HSE06 gives AlHg$_2$CuS$_4$ (space group I$\bar{4}$2m) a calculated smallest direct gap of 1.481 eV.
HLE16 gives ZnMg$_3$Se$_4$ (space group P$\bar{4}$3m) a mean electron mass of 0.27 m_e.
SevenNet-0 (machine-learned potential) gives WMnFeAl (space group F-43m) a bulk modulus of 246 GPa.
r2SCAN gives Be4Se3O (space group P-43m) a mean electron mass of 0.39 m_e.
RPA@r2SCAN predicts that HRhO$_2$ (space group Pmn2$_1$) has an energy of formation of -0.86 eV/atom.
HSE06 predicts that AlCoZnZr (space group F$\bar{4}$3m) has a bulk modulus of 149 GPa.
PBEsol predicts that Cu$_2$MgBaP$_2$ (space group P$\bar{3}$m1) has an elastic constant C33 of 94.82 GPa, an elastic constant C44 of 43.92 GPa, a Poisson's ratio (Hill average) of 0.265, a longitudinal speed of sound in a polycrystal of 5.104 km/s, a transverse speed of sound in a polycrystal of 2.886 km/s and an elastic Debye temperature of 363.6 K.
r2SCAN+rVV10 gives PtZrHfSe$_6$ (space group P3m1) (biaxially strained by -1% in the (0001) plane) (remark: without LO-TO splitting) a top optical phonon of 273 cm-1.
WC predicts that CdRbClBr$_2$ (space group P2$_1$/m) (biaxially strained by +1.5% in the (001) plane) has a calculated smallest direct gap of 2.970 eV.
r2SCAN+D4 gives AgSiAs (space group R3m) a volume of 22.7 Å³/atom.
PBEsol predicts that W$_2$VHf (space group Cmmm) (constrained to the NbVW$_2$ lattice) has a density of states within about 0.2 eV of the Fermi level of 0.965 states/eV per atom, a mean Fermi velocity of 4.092 10⁵ m/s, a Drude plasma energy (mean over directions) of 6.588 eV and a resistivity times mean free path, ρλ (mean over directions) of 6.691 10⁻¹⁶ Ω m².
OFR2 gives Al$_3$MoTi$_4$ (space group I4/mmm) a density of states within about 0.2 eV of the Fermi level of 0.824 states/eV per atom.